First-principles data

We ran r²SCAN+rVV10 on Gd-doped m-HfO2 (P21/c), 6.25 cat% Gd, with 1.56% compensating O vacancies (on a (001) polar-phase template at +2% epitaxial strain, in its own energetically favored orientation, one Hf30Gd2O63 quasirandom configuration) and found that its volume per cation site is 34.94 Å³ and its mean in-plane stress (positive if tensile) is -0.2 GPa.
When substitutional Ta at a top-layer Al site of the Al/Rh-terminated RhAl(110) surface is calculated with rev-vdW-DF2, the height of Ta above the clean surface's top atoms is -0.03 Å, the displacement of Ta from the lattice site is 0.03 Å, the distance from Ta to the nearest Rh is 2.60 Å, the distance from Ta to the nearest Al is 3.02 Å, the Bader charge of Ta is 1.19 e and the largest displacement of a host atom is 0.12 Å.
When the gas-phase dissociation GaF3(NCMe)⁺ → GaF2(NCMe)⁺ + F (NCMe: acetonitrile) is calculated with ωB97M-V//ωB97X-D3(BJ) (remark: not checked against measurements), the dissociation energy at 0 K is 0.58 eV.
When the gas-phase dissociation TiMeF3⁺ → TiMeF2 + F⁺ is calculated with ωB97M-V//ωB97X-D3(BJ) (remark: not checked against measurements), the dissociation energy at 0 K is 13.02 eV.
We ran transition-state theory on RPBE//r²SCAN+rVV10 on the reaction GeH2* → Ge* + H2(g) (elimination from an adsorbed fragment; the group's H leaves with one of its own H atoms) bridging neighbouring atoms of two dimers in one row (Ge and Ge) on otherwise clean Si(001)-2×1, with its top layer of Ge (2.36 nm² cell) (remark: not checked against measurements; other bonds change too; the surface rearranged as it relaxed) and found that its log10 of the rate constant of crossing the barrier in s⁻¹ (400 °C) is 6.0, its log10 of the rate constant of crossing the barrier in s⁻¹ (600 °C) is 7.8, its log10 of the rate constant of crossing the barrier in s⁻¹ (800 °C) is 8.8 and its log10 of the rate constant of crossing the barrier in s⁻¹ (1000 °C) is 9.6.
We ran DFT (PBEsol) on yttrium-doped Al0.75Sc0.25N, hexagonal BN-like polymorph with planarity enforced, 16.7% cation-site doping (epitaxially strained to the (0001) plane of the wurtzite phase at -1% biaxial strain, single Al28Sc12Y8N48 SQS) (remark: not checked against measurements) and found that its lattice constant a is 3.324 Å and its lattice constant c is 4.624 Å.
When the SiH2(OH)-Si(SiH3)2GeH3/F⁻ etch reaction (SiGe cluster model, Si-Si bond breaking, aqueous) (explicit solvation by 3 further H2O, 1 mol dm⁻³ etchant, by an associative mechanism) is calculated with PBE0-D3(BJ)/SMD//B3LYP-D4 (remark: this method missed its lab check), the Gibbs energy barrier at 25 °C (largest rise from the reactants or any minimum reached first) is 41.2 kJ/mol and the log10 of the Eyring rate per bond in s⁻¹ (25 °C, 1 mol/L of etchant) is 5.6.
We ran a collision-limit estimate on ωB97M(2)//PBE0-D3(BJ) on the gas-phase reaction PMe2F → PMe2 + F (remark: not checked against measurements) and found that its log10 of an upper bound on the high-pressure rate constant in s⁻¹ (200 °C) is -38.0, its log10 of an upper bound on the high-pressure rate constant in s⁻¹ (300 °C) is -28.4 and its log10 of an upper bound on the high-pressure rate constant in s⁻¹ (400 °C) is -21.6.
We ran ωB97X-D3(BJ) on the gas-phase protolysis Ir(Me-amd)(CO)2 + N2H4 → Ir(NH2NH)(CO)2 + HMe-amd (HMe-amd: N,N'-dimethylacetamidine, Me-amd: N,N'-dimethylacetamidinate) and found that its Ir-N distance (reacting bond in the first reactant) is 2.08 Å, its Ir-N Mayer bond order (reacting bond in the first reactant) is 1.02, its Hirshfeld charge on the Ir in the first reactant is 0.06 e, its H-N distance (reacting bond in the second reactant) is 1.02 Å and its H-N Mayer bond order (reacting bond in the second reactant) is 0.99.
We ran r²SCAN + a Boltzmann size-effect model on Sm-type Li ((11-20) single crystal, transport along [1-100], fully diffuse surface scattering (p = 0)) (remark: not checked against measurements) and found that its square-wire resistivity at 295 K (5 nm wide) is 32.1 μΩ cm, its square-wire resistivity at 295 K (10 nm wide) is 20.3 μΩ cm and its square-wire resistivity at 295 K (20 nm wide) is 14.5 μΩ cm.
We ran rev-vdW-DF2 on the reaction Ir(CH2CHCH)* → Ir* + CH2CHCH* on Al/Ir-terminated IrAl(110) and found that its Ir-C distance in the transition state (breaking bond) is 3.00 Å, its magnitude of the transition state's imaginary frequency (rigid slab) is 105 cm-1, its net Bader charge on the adsorbate in the transition state is -1.58 e and its zero-point correction to the forward barrier is -0.06 eV.
We ran a collision-limit estimate on CCSD(T)//PBE0-D3(BJ) on the gas-phase reaction BH3 → BH2 + H (remark: not checked against measurements) and found that its log10 of an upper bound on the high-pressure rate constant in s⁻¹ (200 °C) is -31.5, its log10 of an upper bound on the high-pressure rate constant in s⁻¹ (300 °C) is -23.0 and its log10 of an upper bound on the high-pressure rate constant in s⁻¹ (400 °C) is -17.0.
We ran B3LYP-D4/C-PCM on the second transition state in the aqueous cleavage of the Hf-O bond of Hf(OH)3-OHf(OH)3 (a cluster model of HfO2) by NH2OH (by its O) (3 further explicit waters, etchant at 1 mol/L, a path on which the metal first binds the new group; at this point: H transfer) and found that its Hf-O distance (bond to the leaving group) is 2.188 Å and its magnitude of the imaginary frequency is 824 cm-1.
When gaseous CClI⁻ (doublet, anion of: chloroiodomethylene) is calculated with ωB97X-D3(BJ), the Hirshfeld charge on the C atom is -0.36 e, the Hirshfeld charge on the Cl atom is -0.26 e, the Hirshfeld charge on the I atom is -0.38 e, the Hirshfeld spin population on the C atom is 0.81, the Hirshfeld spin population on the Cl atom is 0.13 and the Hirshfeld spin population on the I atom is 0.07.
We ran r²SCAN+rVV10 on tris(dimethylamino)(methyl)silane adsorbed on amorphous Al2O3 surface bearing 7.2 OH groups per nm² (cell footprint 1.11 nm²) (remark: one patch of a glass that a learned potential made; the slab has a lower form) and found that its shortest distance from the molecule's N to the surface's Al is 2.12 Å, its shortest distance from the molecule's N to the surface's H is 1.86 Å, its elongation of the molecule's most stretched Si-N bond on adsorption is 6 % and its net Bader charge of the adsorbed molecule is 0.05 e.
When one NO molecule in a-Si4O5N2 (at the minimum-energy site of one simulation cell, centre 2.79 Å from the closest atom of the guest-free glass, closest contact N···O = 2.72 Å) is calculated with r²SCAN on r²SCAN+rVV10 geometries (remark: not checked against measurements; a learned potential made the glass; the search can miss sites where the gas takes an electron or reacts; a structure isn't fully relaxed), the solution energy (from the free gas, negative if bound) is 0.04 eV.
We ran transition-state theory on rev-vdW-DF2//r²SCAN+rVV10 on the etch step *WF + *F → WF2(g) (the W is an adatom, and takes F from the terrace) on W(110) at a terrace loading of 3.5 F/nm² (simulation cell with a 1.13 nm² cross-section parallel to the surface) (remark: not checked against measurements; the products lie above the transition state) and found that its log10 of the rate constant of crossing the barrier in s⁻¹ (25 °C) is 2.3, its log10 of the rate constant of crossing the barrier in s⁻¹ (250 °C) is 6.8 and its log10 of the rate constant of crossing the barrier in s⁻¹ (600 °C) is 9.2.
We ran rev-vdW-DF2 on atomic P adsorbed on Si-terminated Mo3Si(110) and found that its net Bader charge on the adsorbate is -0.66 e, its work function change on adsorption (one adsorbate per 1.35 nm²) is 0.14 eV and its highest harmonic wavenumber of the adsorbate is 319 cm-1.
We ran r²SCAN+rVV10 on one CH4 molecule in hydrogenated amorphous silicon carbonitride (SiCN:H) with 21% H (modelled as Si46N32C26H28) (at one cell's lowest site, centred 2.3 Å from the nearest atom of the undisturbed glass, closest contact H to H 1.98 Å, at rest) (remark: the glass is a bond-switching model; for the intact gas, which may also react with the glass) and found that its harmonic wavenumber of the guest with the glass held still (13th highest mode) is 180 cm-1, its harmonic wavenumber of the guest with the glass held still (14th highest mode) is 140 cm-1 and its harmonic wavenumber of the guest with the glass held still (15th highest mode) is 120 cm-1.
When a B-on-C substitution in Si2CN4 [Aea2, No. 41] is calculated with hybrid DFT (HSE06) (remark: not checked against measurements), the emission width at 300 K (electron capture at charge 0) is 0.65 eV.
We ran PBEsol ΔSCF on r²SCAN+rVV10 geometries on a surface O atom (bonded to Si, and to Hf of the adsorbate; 0.3 Å below the adsorbate-free surface's top heavy atom) beside the adsorbed product of the step O-Hf(NEt2)3* → O-HfH(NEt2)2* + EtN=CHMe (earlier: Hf(NEt2)4 binds at O-H and loses NEt2 as HNEt2) on α-cristobalite SiO2(101) with 4.9 single silanols per nm² (coverage 0.61 per nm²) (remark: its lab check passed, but had no case like this; the product may have lower forms) and found that its core-level O 1s binding energy (from the vacuum level of the adsorbate-free surface, calibrated to one measured line) is 536.52 eV and its core-level O 1s binding-energy shift (relative to the substrate's own line) is -1.42 eV.
When loss of neutral NSi2H6 on electron ionization of gas-phase Si(NSi2H6) to leave Si⁺ and 2 free electrons is calculated with CCSD(T)//ωB97X-D3(BJ) (remark: not checked against measurements), the thermochemical threshold energy at 0 K is 12.65 eV.
When an O atom (bonded to 1 Ga and 3 Zn at 1.90 to 2.21 Å) in amorphous phase of In-Ga-Zn-O with 1:3:6 cation stoichiometry (non-defective cell, melt-quench realization 3) is calculated with LAK on r²SCAN geometries (remark: such values missed their lab check; a learned potential made the glass), the quadrupole coupling C_Q of ¹⁷O is 4.44 MHz.
We ran detailed balance with unit sticking on rev-vdW-DF2 on Zn(C2H5)(hfac) adsorbed on Rh(111) (hfac: hexafluoroacetylacetonate) (remark: this method missed its lab check on binding energies) and found that its log10 of the desorption rate constant in s⁻¹ (200 °C) is -7.7, its log10 of the desorption rate constant in s⁻¹ (300 °C) is -2.9 and its log10 of the desorption rate constant in s⁻¹ (400 °C) is 0.4.
We ran ωB97M-V/SMD//B3LYP-D4 with no outer waters and a literature proton hydration energy on the aqueous half-reaction [VO2Cl(H2O)3] + e⁻ ⇌ [VOCl(OH)2(H2O)]⁻ + H2O (remark: this method missed its lab check; the method's mean absolute error on like measurements is 0.49 V) and found that its standard reduction potential vs SHE is 1.02 V.
We ran binary-encounter-Bethe (BEB) theory on Hartree-Fock orbitals with an ωB97M-V threshold on gaseous NFBr (name: bromofluoronitrogen) (remark: not checked against measurements) and found that its total electron-impact ionization cross section at 12 eV is 0.0818 Å², its total electron-impact ionization cross section at 15 eV is 0.705 Å², its total electron-impact ionization cross section at 20 eV is 1.86 Å², its total electron-impact ionization cross section at 30 eV is 3.72 Å², its total electron-impact ionization cross section at 50 eV is 5.43 Å² and its total electron-impact ionization cross section at 70 eV is 5.93 Å².
When a B atom (bonded to 3 F, and to N of the surface) of intact adsorbed BF3 on bare, unpassivated (100) TiN (0.86 nm⁻² coverage) is calculated with r²SCAN on r²SCAN+rVV10 geometries, the Bader charge of B (ground state) is 2.40 e, the Bader charge of B (with the core hole, counting its charge) is 1.90 e and the adsorbate's gain of Bader electrons with the core hole (which overstates the charge transfer) is 0.93.
We ran RPBE on r²SCAN geometries on Si on Ta's site in amorphous Ta50N32O18 (mean over sites) (remark: not checked against measurements; a learned potential made the glass) and found that its substitution energy (against bulk Si and bulk Ta) is 1.23 eV.
When the gas-phase dissociative electron attachment e⁻ + ZnMeI → ZnMe + I⁻ is calculated with r²SCAN-D4//ωB97X-D3(BJ) (remark: not checked against measurements), the thermochemical threshold energy at 0 K is 0.46 eV.
When the water-solvated [TiCl(OH)3(H2O)2] complex (six-coordinate octahedral, total spin 0) is calculated with ωB97M-V/SMD//B3LYP-D4 with 12 explicit outer waters, the total intrinsic atomic orbital charge on the outer waters is 0.25 e.
We ran ωB97M-V without VV10//ωB97X-D3(BJ) on gaseous AsHMe (name: hydrido(methyl)arsenic) (remark: not checked against measurements) and found that its mean static electronic polarizability is 7.05 Å³.
When a Ni-on-N substitution in TaN [P-6m2, No. 187] is calculated with DFT (r2SCAN), the Bader charge of Ni is -0.93 e, the magnetic moment of Ni is 0.11 μB, the relaxation volume is 9.9 Å³, the shortest Ni-Ta distance is 2.32 Å and the shortest Ni-N distance is 2.94 Å.